DFT results

At the DFT-PBEsol level, smithsonite (ZnCO3) [R-3c] (-3.6% uniaxial strain along [0001]) shows an εs of 10.0. When unstrained ZnCO3 (smithsonite, R-3c) is measured, the static permittivity is 9.5.
At the DFT-PBEsol level, Cs2GeF6 [Fm-3m] shows an εs of 6.0.
At the RPBE level, rock-salt RbCl [Fm-3m] shows an εs of 6.8. Measurements on it find a static permittivity of 4.9 (NaCl structure, 300 K, 500 Hz to 20 MHz).
According to DFT-PBEsol, GeSi2N4 [Imma] has an εs of 14.1.